Q: What does HSE06+D3(BJ) give for a sheet of Br6 Ca1 Th1 in No. 51 (thickness 1 layer) (remark: doubtful: a label or description may not fit the structure that was computed)?
A: The CBM depth below vacuum is 3.9 eV.

Q: What does r²SCAN give for Cs2 S4 Sn2 Sr1 in No. 12?
A: The average volume per atom is 33 Å3/atom.

Task: estimate the PBEsol result for Pd1 Zn8 in No. 139.
Answer: computed bandgap 0.0 eV

Q: What does MACE-MPA-0 (machine-learned potential) give for Al1 Mn3 V2 in No. 123?
A: The formation energy from the elements is -0.3 eV per atom.

Task: estimate the HSE06 result for Ga2 Hf1 Pd1 in No. 62 (remark: doubtful: it includes the strain energy of another functional's geometry).
Answer: formation energy from the elements -0.7 eV per atom

Q: What does r²SCAN give for a Te$_{\mathrm{P}}$ center in a sheet of Cl2 P1 Rh1 (1 out of 9) (remark: doubtful)?
A: The ionization potential (IP) is 6.0 eV.

Q: What does HSE06 give for a P$_{\mathrm{Te}}$ center in In1 La5 Te4 in No. 87 (1 out of 16) (remark: doubtful: it includes the strain energy of another functional's geometry)?
A: The energy of substitution is 0.1 eV.

Q: What does HSE06 give for a neutral Al-on-Fe antisite (14-fold site) in Fe6Al2B in P-62m (27-atom cell, from the pure elements) (remark: doubtful: it includes the strain energy of another functional's geometry)?
A: The formation energy E$_{f}$ is 0.7 eV.

Task: estimate the GAM result for a (010) film of Pd3 Te2 (roughly 11 angstroms thick).
Answer: electronic density of states near the Fermi level (within about 0.2 eV) 0.615 states/eV per atom

Task: estimate the PET-OMAD-S (machine-learned potential) result for Al3 Pt3 Ti2 in No. 59.
Answer: elastic-constant Debye temperature T$_{D}$ 345.6 K

Q: What does PET-OMat-S (machine-learned potential) give for Pt8 Sb1 in No. 12?
A: The average volume per atom is 16 Å3/atom.

Task: estimate the r²SCAN result for a (110) film of ordered Ta$_{1.5}$Nb$_{0.5}$Mn (~9 Å slab cut parallel to {110} of the cubic parent structure, with Co occupying the outermost Mn sites).
Answer: electronic density of states near the Fermi level (within about 0.2 eV) 0.817 states/eV per atom

Q: What does LDA give for a neutral V$_{\mathrm{N}}$ center (site 6 of 7) in Al5 As1 Ga3 N7 in No. 8 (periodic cell with 32 atoms)?
A: The electronic density of states near the Fermi level (within about 0.4 eV) is 0.094 states/eV per atom.

Task: estimate the HSE06 result for a neutral Ga vacancy (next to 2 N and 2 P) in Ga3NP2 in Imm2 (30-atom cell, from the pure elements) (remark: doubtful: it includes the strain energy of another functional's geometry).
Answer: formation energy E$_{f}$ 4.3 eV

Q: What does HSE06 give for a Pb$_{\mathrm{Ga}}$ center in lithium tetraiodogallate in No. 82 (1 out of 5)?
A: The computed widest band gap in the vicinity of the Fermi level is 2.295 eV, the computed E$_{LUMO}$ − E$_{HOMO}$ is 0.786 eV, the net spin magnetisation per cell is 1 Bohr magnetons and the largest local spin magnetic moment μ$_{spin}$ is 0.158 Bohr magnetons.

Task: estimate the PBEsol result for a Sn$_{\mathrm{Pt}}$ center (11-fold site) in diplatinum silicide in No. 157 (1 out of 18) (remark: doubtful: the cell's symmetry or starting geometry may have kept it from a lower structure).
Answer: energy of substitution 1.7 eV

Q: What does r2SCAN+D3(BJ)-ATM+SOC give for a Si$_{\mathrm{Sb}}$ center in Cu1 Hf5 Sb3 in No. 193 (1 out of 12)?
A: The electronic density of states near the Fermi level (within about 0.4 eV) is 0.519 states/eV per atom.

Task: estimate the PET-OMat-S (machine-learned potential) result for Fe4PtPd2Ni3 in P4mm.
Answer: average volume per atom 13 Å3/atom

Task: estimate the DSH result for vanadium at the In position in corundum-type diindium trioxide (1 out of 16).
Answer: net spin magnetisation per cell 2 Bohr magnetons and largest local spin magnetic moment μ$_{spin}$ 1.891 Bohr magnetons

Q: What does HSE06 give for the (100) surface of Ag1 Sn1 in No. 87 (slab thickness = 10.6 Å) (remark: doubtful: it includes the strain energy of another functional's geometry)?
A: The surface energy σ is 0.5 J m⁻².

Task: estimate the MACE-MPA-0 (machine-learned potential) result for a Zn$_{\mathrm{Cd}}$ center in Cd1 F6 Mg1 Rb2 in No. 123 (1 out of 4).
Answer: energy of substitution -0.5 eV

Task: estimate the PBEsol result for the (101) surface of C1 Ga2 V6 in No. 139 (slab thickness = 13.2 Å).
Answer: surface energy σ 2.5 J m⁻²

Task: estimate the r2SCAN+rVV10 result for Hf3 In4 O12 in No. 1 (remark: doubtful: it includes the strain energy of another functional's geometry).
Answer: formation energy from the elements -2.9 eV per atom

Task: estimate the PBEsol result for cadmium monosulfide in No. 8.
Answer: average electron effective mass 0.11 m0
Experimentally, CdS (phase not stated) has an electron mass of 0.21 m_e (weighted average over directions).

Q: What does mBEEF give for Se substituting for Te (site 5 of 7) in MgCd5ZnTe7 in R3m (1 in 21) (remark: doubtful: it includes the strain energy of another functional's geometry)?
A: The energy of substitution is -0.3 eV.

Task: estimate the r²SCAN result for Ge2 Na2 S6 Zn1 in No. 9.
Answer: computed widest band gap in the vicinity of the Fermi level 2.762 eV and computed E$_{LUMO}$ − E$_{HOMO}$ 2.762 eV
In the lab, Ge2 Na2 S6 Zn1 (Cc) shows a band gap of 3.25 eV.

Task: estimate the SCAN result for the (10$\bar{1}$1) surface of ilmenite-type magnesium metagermanate (slab thickness = 4.1 Å) (remark: doubtful: it includes the strain energy of another functional's geometry).
Answer: surface energy σ 1.3 J m⁻²

Q: What does LDA give for a neutral Ti vacancy (16-fold site) in Ti4V9 in R-3m (52-atom cell)?
A: The electronic density of states near the Fermi level (within about 0.4 eV) is 1.525 states/eV per atom.

Task: estimate the PBEsol result for Au8 Ga2 Sb1 in No. 12.
Answer: a 16.20 Å, b 3.846 Å, unit cell dimension c 6.522 Å, density 15.63 g/cm3, average nearest-neighbour interatomic distance 2.711 Å and conventional unit-cell parameter β 106.2 °

Task: estimate the r²SCAN result for Au substituting for Pt in Pt2Ni3 in R-3m (12.5% Au).
Answer: electronic density of states near the Fermi level (within about 0.4 eV) 0.916 states/eV per atom, spin polarization P close to the Fermi level -61.67 %, net spin magnetisation per cell 11.42 Bohr magnetons and largest local spin magnetic moment μ$_{spin}$ 0.927 Bohr magnetons

Q: What does HSE12s give for the (001) surface of CoPt in P4/nmm (14.4 Å film)?
A: The computed bandgap is 0.0 eV.
In experiments on bulk CoPt (phase not stated), the band gap is 0 eV (metallic, no gap).

Q: What does PBEsol give for the (110) surface of ordered InP$_{0.5}$As$_{0.5}$ in No. 123 (slab thickness = 5.6 Å)?
A: The work function φ is 5.0 eV.